Computed values

crystal  symmetry  system  theory  remark  result
rhombohedral Zr2GaC  R3m  -  r²SCAN  -  volume 17.0 A^3/atom
monoclinic Mg2GeSiO6  P2_1/c  (010) facet, 7.6 Å thick layer  MS0  doubtful: it includes the strain energy of another functional's geometry  surface energy per unit area 1.44 J/m2
tetragonal CaZrP  P4/nmm  (100) facet, 14.4 Å thick layer  LDA  -  density of states within about 0.2 eV of the Fermi energy 0.648 states/eV per atom
orthorhombic MgHf3N  Cmcm  -  SOGGA11  -  density of states within about 0.4 eV of the Fermi energy 0.594 states/eV per atom
monoclinic HfPtSe2Te2  Cm  sheet, number of layers: 1  HSE06+D3(BJ)  -  calculated band-gap energy 0.71 eV
K2PtCl6-type rubidium hexachlorozirconate  -  point defect H_i×, periodic cell with 36 atoms  r²SCAN  doubtful  net spin magnetic moment per cell 1 μ_B
Mg4In3  P63/m  (0001) surface, 7.9 Å film  HSE06  doubtful: it includes the strain energy of another functional's geometry  surface energy per unit area 0.42 J/m2
rhombohedral Ti7VC4  R3m  point defect Zr_Ti (site 2 of 3), 14.3% Zr-doped  LDA  -  density of states within about 0.4 eV of the Fermi energy 0.661 states/eV per atom
monoclinic Sr6LiMgPd6  C2/m  -  PBEsol  -  ΔH_f -0.53 eV atom⁻¹
double perovskite MgLa2GeO6  -  point defect Eu_La, substituted fraction x = 1/6  HSE06  -  calculated maximum gap around the Fermi energy 3.569 eV; calculated HOMO-LUMO gap 2.433 eV; net spin magnetic moment per cell 6 μ_B; highest spin moment of any atom 5.969 μ_B
In3GaAl4SbAs7  Pm  -  HSE06  -  excess enthalpy over a mechanical mixture of Pm In3GaAl4Sb8 and Pm In3GaAl4As8 24.41 meV per atom
tetragonal SrCaTi2N4  P4mm  -  r²SCAN  -  lattice constant a 3.839 Å; c-axis lattice parameter 7.621 Å
NbMo  P4/nmm  (100) surface, 9.0 Å film  HSEsol  doubtful  density of states within about 0.2 eV of the Fermi energy 0.719 states/eV per atom
hexagonal Fe3GaGe2  P6/mmm  -  PBEsol  -  density of states within about 0.4 eV of the Fermi energy 0.628 states/eV per atom; spin polarization near E_F -55.07 %; highest spin moment of any atom 1.552 μ_B
Hf3Zr4N7  R3  C substituting for N (site 2 of 3), 1 in 14  HSE06  doubtful: it includes the strain energy of another functional's geometry  substitution energy 1.15 eV
tetragonal Ag9Cu  P4/mmm  (110) facet, 8.1 Å thick layer  r²SCAN  -  WF 4.22 eV